First-principles data

NiSc3Si3 [C2/m, monoclinic] / r²SCAN / density of states at the Fermi energy 0.47 per eV per atom